First-principles data

With r2SCAN, we obtain for Ba(OH)F in Pmn21 an electrons per atom (filled shells, F 2p) of 5.8 and a band centre from the valence band top (filled shells, F 2p) of -2.30 eV.
With r2SCAN, we obtain for La₂Pd₄SbAs₃ in P-4m2 an electrons per atom (filled shells, La 5d) of 2.1, a band centre from the Fermi level (filled shells, La 5d) of -2.69 eV, an electrons per atom (filled shells, La 4f) of 0.2, a band centre from the Fermi level (filled shells, La 4f) of -1.93 eV, an electrons per atom (filled shells, Pd 4d) of 9.2 and a band centre from the Fermi level (filled shells, Pd 4d) of -3.54 eV.
With r2SCAN+rVV10, we obtain for C₁₄H₁₁O₄Rb in C2/c an electrons per atom (filled shells, Rb 4p) of 6.0, a band centre from the valence band top (filled shells, Rb 4p) of -8.67 eV, an electrons per atom (filled shells, H 1s) of 0.7, a band centre from the valence band top (filled shells, H 1s) of -5.39 eV, an electrons per atom (filled shells, C 2p) of 2.7 and a band centre from the valence band top (filled shells, C 2p) of -4.23 eV.
With r2SCAN, we obtain for SrIr12B6 in R-3m an electrons per atom (filled shells, Ir 5d) of 7.8, a band centre from the Fermi level (filled shells, Ir 5d) of -3.85 eV, an electrons per atom (filled shells, B 2p) of 2.6 and a band centre from the Fermi level (filled shells, B 2p) of -5.42 eV.
With r2SCAN+U+rVV10, we obtain for potassium copper manganese bromide (KCuMn₂Br₈) in P-3 an electrons per atom (filled shells, K 3p) of 6.0, a band centre from the Fermi level (filled shells, K 3p) of -12.70 eV, an electrons per atom (filled shells, Cu 3d) of 9.4, a band centre from the Fermi level (filled shells, Cu 3d) of -3.18 eV, an electrons per atom (filled shells, Mn 3d) of 5.2 and a band centre from the Fermi level (filled shells, Mn 3d) of -3.40 eV.
With r2SCAN+rVV10, we obtain for TlI in Fm-3m an electrons per atom (filled shells, Tl 6s) of 2.0, a band centre from the valence band top (filled shells, Tl 6s) of -4.25 eV, an electrons per atom (filled shells, Tl 6p) of 0.9, an electrons per atom (filled shells, I 5p) of 5.2 and a band centre from the valence band top (filled shells, I 5p) of -1.75 eV.
Calculations on Ba₂GaGeAs in Pmmn with r2SCAN+rVV10 yield an electrons per atom (filled shells, Ba 5p) of 6.0, a band centre from the Fermi level (filled shells, Ba 5p) of -13.56 eV, an electrons per atom (filled shells, Ga 4s) of 1.2, a band centre from the Fermi level (filled shells, Ga 4s) of -6.64 eV, an electrons per atom (filled shells, Ga 4p) of 2.2 and an electrons per atom (filled shells, Ge 4s) of 1.5.
Calculations on KTi6S8 in P-3 with r2SCAN yield an electrons per atom (filled shells, K 3p) of 6.0, a band centre from the Fermi level (filled shells, K 3p) of -15.87 eV, an electrons per atom (filled shells, Ti 3d) of 2.9, a band centre from the Fermi level (filled shells, Ti 3d) of -2.90 eV, an electrons per atom (filled shells, S 3p) of 4.7 and a band centre from the Fermi level (filled shells, S 3p) of -4.78 eV.
With r2SCAN+rVV10, we obtain for cesium yttrium plutonium selenide (Cs₃Y₃PuSe₈) in R-3m an electrons per atom (filled shells, Cs 5p) of 6.0, a band centre from the valence band top (filled shells, Cs 5p) of -8.34 eV, an electrons per atom (filled shells, Y 4d) of 1.7, an electrons per atom (filled shells, Pu 6d) of 2.4, an electrons per atom (filled shells, Pu 5f) of 5.1 and a band centre from the valence band top (filled shells, Pu 5f) of -1.38 eV.
Calculations on C₁₆H₈Cl₂Cu₂N₄O₂ in P-1 with r2SCAN+rVV10 yield an electrons per atom (filled shells, N 2p) of 2.9, a band centre from the valence band top (filled shells, N 2p) of -6.72 eV, an electrons per atom (filled shells, H 1s) of 0.6, a band centre from the valence band top (filled shells, H 1s) of -7.17 eV, an electrons per atom (filled shells, Cl 3p) of 5.6 and a band centre from the valence band top (filled shells, Cl 3p) of -3.76 eV.
With r2SCAN, we obtain for intermetallic LaHfZn₁₇ in R3m an electrons per atom (filled shells, La 5d) of 3.5, a band centre from the Fermi level (filled shells, La 5d) of -2.34 eV, an electrons per atom (filled shells, La 4f) of 0.2, a band centre from the Fermi level (filled shells, La 4f) of -1.93 eV, an electrons per atom (filled shells, Hf 5d) of 3.9 and a band centre from the Fermi level (filled shells, Hf 5d) of -2.07 eV.
Calculations on intermetallic RhPd₂Al₂ in Cmmm with r2SCAN yield an electrons per atom (filled shells, Rh 4d) of 8.5, a band centre from the Fermi level (filled shells, Rh 4d) of -3.34 eV, an electrons per atom (filled shells, Pd 4d) of 9.4, a band centre from the Fermi level (filled shells, Pd 4d) of -3.33 eV, an electrons per atom (filled shells, Al 3p) of 2.1 and a band centre from the Fermi level (filled shells, Al 3p) of -4.44 eV.
With r2SCAN, we obtain for intermetallic Y₆NiIr in Pmc2₁ an electrons per atom (filled shells, Y 4d) of 2.0, a band centre from the Fermi level (filled shells, Y 4d) of -1.47 eV, an electrons per atom (filled shells, Ni 3d) of 8.9, a band centre from the Fermi level (filled shells, Ni 3d) of -1.99 eV, an electrons per atom (filled shells, Ir 5d) of 8.1 and a band centre from the Fermi level (filled shells, Ir 5d) of -2.80 eV.
With r2SCAN+U, we obtain for strontium nickel titanium oxide (SrNi₂Ti₂O₇) in Fmm2 an electrons per atom (filled shells, Ni 3d) of 8.2, a band centre from the valence band top (filled shells, Ni 3d) of -2.48 eV, an electrons per atom (filled shells, Ti 3d) of 2.0, a band centre from the valence band top (filled shells, Ti 3d) of -3.43 eV, an electrons per atom (filled shells, O 2p) of 5.1 and a band centre from the valence band top (filled shells, O 2p) of -2.68 eV.
With r2SCAN, we obtain for tantalum gallium silicide (Ta₄GaSi) in P4/mcc an electrons per atom (filled shells, Ta 5d) of 4.0, a band centre from the Fermi level (filled shells, Ta 5d) of -2.37 eV, an electrons per atom (filled shells, Ga 4s) of 1.0, a band centre from the Fermi level (filled shells, Ga 4s) of -7.71 eV, an electrons per atom (filled shells, Ga 4p) of 2.5 and a band centre from the Fermi level (filled shells, Ga 4p) of -3.61 eV.
With r2SCAN+rVV10, we obtain for C₁₄H₁₂Cl₂O₂ in P-1 an electrons per atom (filled shells, Cl 3p) of 5.1 and a band centre from the valence band top (filled shells, Cl 3p) of -3.47 eV.